Simulation summary

- titanium disulfate (space group C2/m, no. 12): r2SCAN+rVV10 S NQCC (absolute value) 8.58 MHz, highest zero-field quadrupole resonance frequency of the S nuclei 4.31 MHz
- RbNa2RhH6 (space group P-3m1): r2SCAN meta-GGA Na NQCC (absolute value) 3.86 MHz, highest zero-field quadrupole resonance frequency of the Na nuclei 1.93 MHz, electric field gradient V_zz at Rh 2.04 ×10²¹ V/m², Rh quadrupolar asymmetry parameter η_Q 0.00, electric field gradient V_zz at H 1.02 ×10²¹ V/m², H quadrupolar asymmetry parameter η_Q 0.18